3C-SiC (F-43m), Mo on Si's site, net spin 1 μB at charge +1 and 2 μB at charge 0 / HSE06 (remark: from an extrapolated curve; such barriers missed their lab check, and real ones can be far lower) / hole capture barrier E_b (classical, CCD, initial charge state q = 0): 0.68 eV
zinc-blende ZnSe (F-43m), Ti on Zn's site, net spin 0 μB at charge +2 and 1 μB at charge +1 / DD-r2SCAN (remark: such barriers missed their lab check, and real ones can be far lower) / classical activation energy for electron capture at charge +2, from the CC diagram: 2.34 eV / Marcus activation energy for electron capture by the defect in charge state +2: 2.36 eV / hole capture barrier E_b (classical, CCD, initial charge state q = +1): 0.00 eV / Marcus barrier for valence-band hole capture by the +1 charge state: 0.00 eV
rutile GeO2 (#136), Cd dopant on a Ge site, total magnetization (μB): 1 for q = -1, 0 for q = -2 / HSE06 (remark: such barriers missed their lab check, and real ones can be far lower) / classical activation energy for electron capture at charge -1, from the CC diagram: 0.69 eV / Marcus activation energy for electron capture by the defect in charge state -1: 0.84 eV / hole capture barrier E_b (classical, CCD, initial charge state q = -2): 0.19 eV / Marcus barrier for valence-band hole capture by the -2 charge state: 0.15 eV
m-ZrO2, Ga dopant on a Zr site, overall spin moment 2 μB when the defect charge is +1, 1 μB when it is 0, metastable arrangement when it is 0 / HISS (remark: the same atoms are lower as another defect; the host also self-traps holes; from an extrapolated curve; such barriers missed their lab check, and real ones can be far lower) / hole capture barrier E_b (classical, CCD, initial charge state q = 0): 0.03 eV / Marcus barrier for valence-band hole capture by the 0 charge state: 0.03 eV
diamond-cubic Ge, P–vacancy pair, total magnetization (μB): 1 for q = 0, 0 for q = -1 / DD-r2SCAN (remark: the spin is unsure; depends on the cell's size; from an extrapolated curve; such barriers missed their lab check, and real ones can be far lower) / hole capture barrier E_b (classical, CCD, initial charge state q = -1): 0.11 eV
alpha-quartz SiO2 (#154), defect pair of a B dopant on a Si site and a P dopant on a Si site, overall spin moment 1 μB when the defect charge is -1, 0 μB when it is -2, metastable arrangement when it is -2 / HSE06 (remark: one charge is never the lowest (negative U); the pair isn't bound at some charges; such barriers missed their lab check, and real ones can be far lower) / classical activation energy for electron capture at charge -1, from the CC diagram: 0.10 eV / Marcus activation energy for electron capture by the defect in charge state -1: 0.07 eV / Marcus barrier for valence-band hole capture by the -2 charge state: 1.85 eV
InGaZnO4 (P2/m), Sn on Ga's site next to a vacancy of Ga, with its cations ordered, net spin 1 μB at charge +1 and 2 μB at charge 0, in a metastable form at charge +1 / HSE06 (remark: may be a broken-symmetry spin state; one charge is never the lowest (negative U); the spin is unsure; the carrier's state changes on the way, so the curve is extrapolated; from an extrapolated curve; such barriers missed their lab check, and real ones can be far lower) / classical activation energy for electron capture at charge +1, from the CC diagram: 0.63 eV / Marcus activation energy for electron capture by the defect in charge state +1: 0.52 eV
c-In2O3, Ir dopant on an In site, In site with 6 O ligands, mean bond length 2.18 Å, net spin moment 1 μB when the charge is +1 and 0 μB when it is 0 / HSE06 (remark: the carrier changes its orbital on the way; such barriers missed their lab check, and real ones can be far lower) / classical activation energy for electron capture at charge +1, from the CC diagram: 0.02 eV / Marcus activation energy for electron capture by the defect in charge state +1: 0.02 eV
zincblende GaP (#216), H in an interstitial position, overall spin moment 0 μB when the defect charge is +1, 1 μB when it is 0, metastable arrangement when it is 0 / HSE06 (remark: one charge is never the lowest (negative U); such barriers missed their lab check, and real ones can be far lower) / hole capture barrier E_b (classical, CCD, initial charge state q = 0): 1.45 eV
beta-Si3N4, defect pair of an Al dopant on a Si site and a C dopant on a Si site, overall spin moment 1 μB when the defect charge is 0, 0 μB when it is -1, metastable arrangement when it is -1 / HISS (remark: from an extrapolated curve; such barriers missed their lab check, and real ones can be far lower) / hole capture barrier E_b (classical, CCD, initial charge state q = -1): 0.46 eV
wurtzite GaN (#186), defect pair of a Be dopant on a Ga site and a Mg dopant on a Ga site, total magnetization (μB): 1 for q = +1, 0 for q = 0 / DD-r2SCAN (remark: one charge is never the lowest (negative U); the spin is unsure; such barriers missed their lab check, and real ones can be far lower) / classical activation energy for electron capture at charge +1, from the CC diagram: 0.96 eV
2H-MoS2 (#194), Ti dopant on a Mo site, total magnetization (μB): 0 for q = 0, 1 for q = -1 / HSE06 (remark: such barriers missed their lab check, and real ones can be far lower) / hole capture barrier E_b (classical, CCD, initial charge state q = -1): 0.57 eV / Marcus barrier for valence-band hole capture by the -1 charge state: 0.43 eV
ZB InP, Cu dopant on an In site, total magnetization (μB): 1 for q = -1, 0 for q = -2 / HSE06 (remark: from an extrapolated curve; such barriers missed their lab check, and real ones can be far lower) / hole capture barrier E_b (classical, CCD, initial charge state q = -2): 0.67 eV
N2 O1 Si2 (#36), P dopant on a Si site, total magnetization (μB): 0 for q = +1, 1 for q = 0 / HISS (remark: one charge is never the lowest (negative U); the carrier changes its orbital on the way; such barriers missed their lab check, and real ones can be far lower) / hole capture barrier E_b (classical, CCD, initial charge state q = 0): 1.33 eV
HfZrO4 (Pc), interstitial N, net spin 0 μB at charge +3 and 1 μB at charge +2, in a metastable form at charge +2 / DD-r2SCAN (remark: the carrier changes its orbital on the way; one vibration describes it poorly; from an extrapolated curve; such barriers missed their lab check, and real ones can be far lower) / classical activation energy for electron capture at charge +3, from the CC diagram: 0.02 eV
sapphire (Al2O3), Al interstitial, overall spin moment 0 μB when the defect charge is -1, 1 μB when it is -2, metastable arrangement when it is -1 / r²SCAN (remark: a lower electronic state was found; from an extrapolated curve; such barriers missed their lab check, and real ones can be far lower) / classical activation energy for electron capture at charge -1, from the CC diagram: 0.34 eV / Marcus activation energy for electron capture by the defect in charge state -1: 0.26 eV
zinc-blende AlAs (F-43m), vacancy of As, net spin 1 μB at charge 0 and 0 μB at charge -1 / DD-r2SCAN (remark: one charge is never the lowest (negative U); such barriers missed their lab check, and real ones can be far lower) / classical activation energy for electron capture at charge 0, from the CC diagram: 0.05 eV / Marcus activation energy for electron capture by the defect in charge state 0: 0.06 eV / Marcus barrier for valence-band hole capture by the -1 charge state: 0.33 eV
tetragonal SrTiO3 (I4/mcm), Re on Ti's site, net spin 2 μB at charge +1 and 3 μB at charge 0 / HISS (remark: depends on the cell's size; may include a distortion of the host itself; such barriers missed their lab check, and real ones can be far lower) / classical activation energy for electron capture at charge +1, from the CC diagram: 0.01 eV / Marcus activation energy for electron capture by the defect in charge state +1: 0.01 eV / Marcus barrier for valence-band hole capture by the 0 charge state: 0.78 eV
diamond cubic Si (#227), defect pair of In at a substitutional site and Ni in an interstitial position, overall spin moment 1 μB when the defect charge is 0, 0 μB when it is -1, metastable arrangement when it is 0 / HISS (remark: the carrier changes its orbital on the way; one vibration describes it poorly; such barriers missed their lab check, and real ones can be far lower) / classical activation energy for electron capture at charge 0, from the CC diagram: 0.01 eV / Marcus activation energy for electron capture by the defect in charge state 0: 0.00 eV / Marcus barrier for valence-band hole capture by the -1 charge state: 0.09 eV
hafnon (HfSiO4), antisite Si on the Hf sublattice, total magnetization (μB): 1 for q = -1, 0 for q = -2 / r²SCAN (remark: from an extrapolated curve; such barriers missed their lab check, and real ones can be far lower) / hole capture barrier E_b (classical, CCD, initial charge state q = -2): 2.28 eV
rutile TiO2 (P42/mnm), Os on Ti's site, net spin 2 μB at charge 0 and 1 μB at charge -1 / HISS (remark: depends on the cell's size; the host also self-traps holes; such barriers missed their lab check, and real ones can be far lower) / hole capture barrier E_b (classical, CCD, initial charge state q = -1): 2.10 eV / Marcus barrier for valence-band hole capture by the -1 charge state: 2.25 eV
C (#227), defect pair of Ge at a substitutional site and Mg at a substitutional site, total magnetization (μB): 0 for q = 0, 1 for q = -1 / HISS (remark: it has rearranged away from the named sites; the carrier changes its orbital on the way; from an extrapolated curve; such barriers missed their lab check, and real ones can be far lower) / classical activation energy for electron capture at charge 0, from the CC diagram: 0.16 eV
BN (F-43m), Mg on B's site, net spin 1 μB at charge 0 and 0 μB at charge -1 / DD-r2SCAN (remark: from an extrapolated curve; such barriers missed their lab check, and real ones can be far lower) / hole capture barrier E_b (classical, CCD, initial charge state q = -1): 0.20 eV / Marcus barrier for valence-band hole capture by the -1 charge state: 0.10 eV
wurtzite BeO (P63mc), vacancy of Be, net spin 1 μB at charge -1 and 0 μB at charge -2 / HISS (remark: from an extrapolated curve; such barriers missed their lab check, and real ones can be far lower) / hole capture barrier E_b (classical, CCD, initial charge state q = -2): 0.62 eV